Computed values

Co–Hg pair (neutral atoms, isolated), lowest-energy spin-unrestricted solution found by scalar-relativistic Hartree-Fock (remark: unlike r2SCAN's) => number of unpaired electrons (n_α − n_β) at r = 1 Å 5, number of unpaired electrons (n_α − n_β) at r = 1.1 Å 5, number of unpaired electrons (n_α − n_β) at r = 1.2 Å 5, number of unpaired electrons (n_α − n_β) at r = 1.3 Å 5, number of unpaired electrons (n_α − n_β) at r = 1.4 Å 5, number of unpaired electrons (n_α − n_β) at r = 1.5 Å 5
amorphous InGaZnO4, Zn atom (bonded to 4 O; 2.76 Å from the defect) at interstitial H (charge +1; as a hydroxyl; nearest metals Ga at 2.5 Å, In at 2.6 Å, In at 2.8 Å, Zn at 2.8 Å and Ga at 2.8 Å) by LAK on r²SCAN geometries (remark: such values missed their lab check; a learned potential made the glass) => ⁶⁷Zn NQCC (C_Q) -28.0 MHz
Si(100)-(2×1), with one H on each dimer atom, C atom (in C2H6Al; bonded to 3 H and Al; one of 2 alike) of the adsorbed product of the step Si-H* + AlMe3 → Si-AlMe2* + CH4, coverage 0.85 per nm² by PBEsol ΔSCF on r²SCAN+rVV10 geometries (remark: its lab check passed, but had no case like this; the product may have lower forms) => C 1s core-level binding energy (CLBE, from the surface's pre-adsorption vacuum level, aligned to one measured peak) 288.58 eV
GaN, nitrogen-on-gallium antisite, spin-polarized, total moment 1 μB at charge state +1 and 0 μB at charge state 0 by DD-r²SCAN (remark: such values missed their lab check) => Franck–Condon relaxation energy in charge state +1 after a vertical transition from charge state 0 0.69 eV, Huang–Rhys factor S for relaxation in charge state +1 from the geometry of charge state 0 16, ħΩ (charge +1, +1/0 configuration coordinate) 38 meV, Franck–Condon relaxation energy in charge state 0 after a vertical transition from charge state +1 0.67 eV, Huang–Rhys factor S for relaxation in charge state 0 from the geometry of charge state +1 17, ħΩ (charge 0, +1/0 configuration coordinate) 34 meV
GeI3⁻ + F dissociation channel of electron attachment to an isolated GeFI3 molecule by CCSD(T)//ωB97X-D3(BJ) (remark: not checked against measurements) => reaction threshold energy from thermochemistry at 0 K 1.09 eV
fluorinated monoclinic ZrO2(-111), with 18.0 F per nm², band of the Zr-F stretch of F bonded to two Zr (mixed with the antisymmetric Zr-F stretch of F bonded to three Zr; skeletal bend at Zr bonded to five F and three O; 6 modes per cell), 1.3 nm² cell by r²SCAN+rVV10 (remark: less sure, as it couples to atoms that were held) => participation of the named motion in the band 49 %
RuAl (space group Pm-3m), (3 3 -1) surface, unreconstructed, vicinal to (110), lowest-energy edge termination in PBEsol at midway chemical potentials, whose least coordinated atom is Al with 7 neighbours, with 0.5 more Al atoms per period than the crystal and its terraces would have by LDA on rescaled PBEsol geometries (remark: not checked against measurements) => surface energy σ (chemical potentials midway between the pure elements' limits) 2.61 J/m2
the gas-phase reaction MoOF3 → MoOF2 + F by ωB97M-V//PBE0-D3(BJ) => bond dissociation enthalpy at 298 K 447.8 kJ/mol, ΔG_r at 298 K and 1 bar 411 kJ/mol, ΔG_r at 500 K and 1 bar 384 kJ/mol, ΔG_r at 700 K and 1 bar 357 kJ/mol
RhSi (space group Pnma, orthorhombic), off-center substitutional N at the Rh site by r2SCAN (remark: not checked against measurements; may depend on the cell's size) => E_f − E_f,min for N sites, Rh-rich limit bounded by zero native defect formation energy 2.14 eV, E_f − E_f,min for N sites, Si-rich limit bounded by zero native defect formation energy 0.00 eV, defect formation energy relative to the lowest-energy N site, with chemical potentials halfway between their extremes 0.00 eV
amorphous Al2O3 with 7.2 F per nm², Cl atom (bonded to Ta, and to Al of the surface; Cl-Ta 2.62 Å, Cl-surface Al 2.19 Å) of intact adsorbed TaCl5, coverage 0.90 per nm² by PBEsol ΔSCF on r²SCAN+rVV10 geometries (remark: not checked against measurements; one small patch, and a learned potential made the glass; the surface is metastable, as it has a lower form; a bond of the surface opens) => Cl 2p3/2 core-level binding energy shift ΔE_B referenced to Cl in the 2.27 Å Cl–Ta bond of the free TaCl5 molecule -0.26 eV
gaseous SbH2(NMe2), name: (dimethylamido)dihydridoantimony by B2GP-PLYP-D3(BJ)//ωB97X-D3(BJ) (remark: not checked against measurements; the ion is at best metastable) => AEA -0.26 eV, vertical detachment energy of the anion 0.91 eV
a shorted capacitor of polar (Pca21) HfO2 (001) between W(110) electrodes, 8 cation planes thick, bcc W strained to fit the film, abrupt single-domain model, polarization counted from cubic fluorite by RPBE on r²SCAN+rVV10 geometries (remark: the same calculation in HSE06 missed its lab check) => Schottky barrier for electrons Φ_Bn (P away from the contact) 1.80 eV, n-type Schottky barrier with polarisation pointing towards the interface 2.06 eV, hole Schottky barrier height with polarization pointing away from the interface 2.79 eV, hole barrier Φ_h at the interface with positive bound polarization charge 2.53 eV
CuAl2 (space group I4/mcm, tetragonal), tantalum atom occupying a copper lattice site by PBEsol + defect scattering theory (remark: not checked against measurements) => average residual resistivity per at.% over crystal directions, dilute limit 18.2 μΩ cm per at.%
HCl-mediated Ge–O bond scission in the GeO2 model cluster GeCl2(OH)-OGeH3 in water, 3 additional explicit water molecules, 1 M preassociated etchant, associative pathway by ωB97M-V/C-PCM//B3LYP-D4 (remark: this method missed its lab check; in ωB97M-V/SMD it lies below a neighboring minimum, so is no barrier from that side) => Gibbs free energy change from the isolated reactants to the second transition state (hydrogen transfer) at 25 °C 25.2 kJ/mol
O dangling bond with a single Hf back neighbor near the interface of an amorphous HfO2 film on monolayer MoS2, 2.0 angstroms inside the HfO2 (amorphous) from interface 1 by HSE06+D3(BJ) (remark: one site in one model; a metastable level; this method missed its lab check) => trap energy above the valence band of 1L MoS2, +1/0 transition 0.94 eV, transition level below conduction band of monolayer MoS2 (+1/0) 1.18 eV, thermodynamic transition level ε(+1/0) relative to the valence band maximum of amorphous HfO2 1.77 eV, depth of the (+1/0) defect level below the conduction band edge of amorphous HfO2 3.79 eV, trap energy above the valence band of 1L MoS2, 0/-1 transition 0.84 eV, transition level below conduction band of monolayer MoS2 (0/-1) 1.28 eV
HfSiO4 (space group I41/amd), B on Si's site, charge +1, spin 1, about C2v symmetry, nucleus: Hf with 8 O at 2.05 to 2.32 Å, 2.32 Å from the atom with the most spin, mean of 2 alike by PBEsol on HSE06 geometries (remark: a lower, rearranged state exists; another electronic state than HSE06's) => net spin within the atom's Voronoi cell -0.005 electrons
gaseous Hf(OH), name: hydroxohafnium by ωB97M-V without VV10//ωB97X-D3(BJ) => net dipole moment 0.73 D
monoclinic CoGe (space group C2/m, monoclinic), r2SCAN-relaxed structure, b < c < a by r²SCAN + Boltzmann transport with a constant relaxation time (remark: this method missed its lab check on Hall coefficients for a constant mean free path; so anisotropic that a polycrystal's value can lie far from the mean) => orientationally averaged weak-field ordinary Hall coefficient at 295 K 0.406 ×10⁻¹⁰ m³/C
the reaction SiH3CH3* → SiH2CH3* + H* on Si-terminated TiSi(210) (axes b < c < a) by rev-vdW-DF2 (remark: this method missed its lab check) => reaction barrier measured from the adsorbed reactant 0.26 eV, saddle-point energy with respect to the gaseous reactant -0.91 eV
pristine Rh(111), N atom (bonded to 2 C and Ta, and to Rh of the surface; one of 3 alike) of intact adsorbed Ta(NMe2)5, surface coverage 1.01 nm⁻² by PBEsol ΔSCF on r²SCAN+rVV10 geometries (remark: not checked against measurements; at best metastable, as a reacted form is lower) => core-level N 1s binding-energy shift (relative to N bonded to 2 C and Ta in gaseous Ta(NMe2)5, 1.45, 1.45 and 2.04 Å from its heavy neighbours, after adding the adsorbate-free surface's work function) 0.84 eV
a-SiOₓ (x = 1.5, Si44O66 model), reaction Si-Si + NH3 → Si-NH2 + H-Si of one molecule with one Si-Si bond, at a 2.33 Å bond chosen as representative, where the Si under attack is bound to 3 O and 1 Si and the departing Si to 1 O and 3 Si, the latter's back bonds at 104°, 108° and 114° to the bond by r²SCAN+rVV10 (remark: not checked against measurements; the glass is a bond-switching model; other bonds change too) => energy of the pre-reaction complex relative to the gas-phase molecule and the bare glass -0.27 eV
one excess Ga atom in hydrogenated a-SiN at 20 at.% H, energetically preferred site of each cell, arithmetic mean over cells by DD-PBE0 on r²SCAN geometries (remark: not checked against measurements; the glass is a bond-switching model; the guest binds to a flaw of the glass in some cells) => (1+/3+) defect level above the top of the valence band 1.49 eV, (0/1+) defect level above the top of the valence band 3.73 eV
GaN:Be (P6_3mc, N_Be = 9.2×10²⁰ cm⁻³, substitutional on 2.08% of the Ga sublattice), periodically doped with neutral impurities, r2SCAN cell parameters from before doping, excluding SOC by HSE06 on r²SCAN geometries (remark: not checked against measurements) => Fermi level penetration into the valence band (rigid bands of the pure host, same hole density) 0.138 eV, DOS(E_F) of the pristine host under equivalent rigid-band hole doping 1e+22 per eV per cm³
OH-terminated amorphous HfO2 (6.7 OH nm⁻²), reaction C5H13O2Si* + H* → C3H8 + C2H6O2Si* at a full inhibitor layer of trimethoxy(propyl)silane (bound by Si(nPr)(OMe)3 + H* → SiC5H13O2* + CH4O; 2.5 per nm²), 1.19 nm² surface unit cell by HSE06-D3(BJ)//r²SCAN+rVV10 (remark: r2SCAN+rVV10 missed its lab check on layers' densities and losses; one patch of a glass that a learned potential made) => ΔE‡ 2.34 eV, reaction energy to the adsorbed products -0.18 eV, ΔE_rxn to the separated products 0.23 eV, desorption energy of the gaseous by-product 0.41 eV